First-principles data

FePd<sub>3</sub>(100) (I4/mmm, no. 139) (5.8 Å film) was studied in PBEsol, where its vacuum work function equals 4.81 eV. Within HISS, Pb incorporated on the Ta sublattice in AlCTa<sub>2</sub> MAX phase (P6<sub>3</sub>/mmc, no. 194) (1 in 16) is found to have a near-Fermi-level density of states (DOS, window half-width ≈ 0.4 eV) of 0.268 states/eV per atom. Within r2SCAN+rVV10, Ni<sub>6</sub>Sc<sub>2</sub>Si(100) (C2/m, no. 12) (8.3 Å film) is found to have a surface formation energy of 2.35 J/m^2. Within HISS, Co<sub>5</sub>Cu(11-20) (P-6m2, no. 187) (7.4 Å film) (remark: doubtful: the run may have ended in a false, metastable or unconverged electronic or spin state) is found to have a vacuum work function of 4.38 eV. Within r2SCAN, Hf<sub>4</sub>PdRh (Cmmm, no. 65) is found to have a length of lattice vector a of 4.629 Å, a cell parameter along the b axis of 10.61 Å, a unit-cell parameter c of 4.625 Å, a density of 13.51 g/cc, a mean nearest-neighbour distance of 2.844 Å and a min. internuclear distance of 2.841 Å. Cl substituting for S in Ti7As2S2 (Imm2) (1 in 6) was studied in HSE06, where its substitution energy E<sub>sub</sub> equals 2.58 eV. B19 MoPt was studied in HSE06, where its near-Fermi-level density of states (DOS, window half-width ≈ 0.2 eV) equals 0.433 states/eV per atom and its average Fermi velocity equals 5.679 10⁵ m/s. As<sub>2</sub>GaIn<sub>5</sub>Sb<sub>4</sub> (C2, no. 5) was studied in r2SCAN+D3(BJ)-ATM, where its atomic volume equals 31.4 Å3/atom. Within rev-vdW-DF2, Co<sub>3</sub>Ni(100) (Pmmn, no. 59) (7.9 Å film) (remark: doubtful: it includes the strain energy of another functional's geometry) is found to have a surface formation energy of 2.51 J/m^2. Within HSE06+D3(BJ), STeTi (P2/m, no. 10) is found to have a near-Fermi-level density of states (DOS, window half-width ≈ 0.4 eV) of 0.198 states/eV per atom. BiSc<sub>6</sub>Se<sub>3</sub>(010) (P2<sub>1</sub>/m, no. 11) (7.7 Å film) was studied in HSE06, where its near-Fermi-level density of states (DOS, window half-width ≈ 0.2 eV) equals 0.592 states/eV per atom. Within r2SCAN, a neutral O vacancy (site 2 of 2) in BaO<sub>8</sub>SrW<sub>2</sub> (I-4m2, no. 119) (36-atom cell) is found to have a calculated HOMO-LUMO energy gap ΔE<sub>HL</sub> of 2.326 eV. MoTa<sub>2</sub>W<sub>2</sub>(10-11) (R-3m, no. 166) (11.3 Å film) was studied in LDA, where its vacuum work function equals 4.16 eV. Within HISS, CoCu<sub>2</sub>Ni(11-20) (R3m, no. 160) (7.4 Å film) is found to have a calculated electronic band gap of 0.00 eV. Within r2SCAN, a 2D sheet of S<sub>4</sub>SnW (Cm, no. 8) (3 layers) (remark: doubtful: the result may have an error that comes from the set-up or the analysis) is found to have a vacuum work function of 6.01 eV. The (110) surface of fergusonite LuNbO4 (C2/c) (4.7 Å film) was studied in HSE06, where its calculated smallest direct gap equals 5.661 eV. Hg incorporated on the Zn sublattice in ordered Cd<sub>0.75</sub>Zn<sub>0.25</sub>S (R3m, no. 160) (1 in 4) was studied in PBEsol, where its substitution energy E<sub>sub</sub> equals 1.03 eV. Cu<sub>6</sub>TaTe<sub>8</sub>V (P-4m2, no. 115) was studied in PBEsol, where its calculated width of the largest electronic gap close to E<sub>F</sub> equals 0.632 eV and its calculated HOMO-LUMO energy gap ΔE<sub>HL</sub> equals 0.632 eV. PbSSeSn(010) (P2<sub>1</sub>/m, no. 11) (4.2 Å film) was studied in TPSS, where its E<sub>vac</sub> − E<sub>VBM</sub> equals 4.75 eV. Within PBEsol+D3, ordered CdSe<sub>0.2</sub>Te<sub>0.8</sub>(010) (Imm2, no. 44) (11.3 Å film) is found to have a conduction band minimum below the vacuum level of 3.98 eV. Within r2SCAN, a neutral Cu vacancy (next to 8 Al and 2 Ru) in Al<sub>8</sub>Cu<sub>2</sub>IrRu (C222, no. 21) (36-atom cell) is found to have a near-Fermi-level density of states (DOS, window half-width ≈ 0.4 eV) of 0.357 states/eV per atom. Within PET-MAD-S 1.6+D3(BJ) (machine-learned potential), CsHg<sub>2</sub>Se<sub>2</sub>Te<sub>2</sub>Tl (C2, no. 5) is found to have a modulus of rigidity (Hill average) of 7.01 GPa, a VRH Young's modulus of 18.03 GPa, a highest phonon frequency at q = 0 for the cell used in the calculation of 235.2 1/cm, an alloy formation enthalpy from the I222 parent compounds CsHg<sub>2</sub>TlTe<sub>4</sub> and CsHg<sub>2</sub>TlSe<sub>4</sub> of 7.424 meV per atom, a Poisson's ratio ν<sub>H</sub> in the Hill approximation of 0.286 and a longitudinal acoustic velocity (polycrystalline average) of 1.919 km/s. Within PBEsol, Al<sub>2</sub>B<sub>2</sub>Fe<sub>2</sub>Pd(100) (Cmmm, no. 65) (5.8 Å film) is found to have a total magnetic moment per atom of 0.25 μB per atom. Within PBEsol, a neutral O vacancy (next to 2 Cr and 2 Fe) in Cr<sub>3</sub>Fe<sub>2</sub>MgO<sub>8</sub> (R3m, no. 160) (28-atom cell) is found to have a near-Fermi-level density of states (DOS, window half-width ≈ 0.4 eV) of 0.500 states/eV per atom, a spin polarisation near the Fermi level of 5.75 %, a net spin magnetization integrated over the cell of 16.21 Bohr magnetons and a maximum local spin moment of 3.370 Bohr magnetons. Within r2SCAN, the (100) surface of Ti4N3 (I4/mmm) (4.2 Å film) is found to have a surface formation energy of 1.64 J/m^2. Within rMS-RPBEl, Rh<sub>2</sub>RuSc<sub>4</sub>Sn (R-3m, no. 166) is found to have a near-Fermi-level density of states (DOS, window half-width ≈ 0.4 eV) of 0.468 states/eV per atom. Within rev-vdW-DF2, AlCuRh<sub>2</sub>(110) (Fm-3m, no. 225) (4.2 Å film) (remark: doubtful: it includes the strain energy of another functional's geometry) is found to have a surface formation energy of 2.16 J/m^2. Au incorporated on the Ni sublattice (next to 12 Ni) in Cu<sub>2</sub>Ni<sub>3</sub>Ru<sub>2</sub> (R-3m, no. 166) (8.33% Au) was studied in PBEsol, where its length of lattice vector a equals 2.594 Å, its unit-cell parameter c equals 43.25 Å, its average bond length at the dopant site (12 nearest neighbors) equals 2.569 Å and its relative change in volume per atom equals 1.807 %. Within PBEsol, Ca<sub>3</sub>InN<sub>3</sub>(0001) (P6<sub>3</sub>/m, no. 176) (10.0 Å film) is found to have a conduction band minimum below the vacuum level of 3.17 eV. Within HSE06, Br<sub>6</sub>Ca<sub>2</sub>Pb(10-10) (P-31m, no. 162) (12.6 Å film) is found to have an E<sub>vac</sub> − E<sub>VBM</sub> of 7.12 eV. Within r2SCAN+D3(BJ)-ATM+SOC, a neutral vanadium vacancy in Al<sub>3</sub>VZr<sub>2</sub> (R-3m, no. 166) (24-atom cell) is found to have a near-Fermi-level density of states (DOS, window half-width ≈ 0.4 eV) of 0.809 states/eV per atom. Within PBEsol, In incorporated on the Sn sublattice in ζ-Cu<sub>10</sub>Sn<sub>3</sub> (P6<sub>3</sub>/m, no. 176) (1 in 6) (remark: doubtful) is found to have a substitution energy E<sub>sub</sub> of -0.10 eV.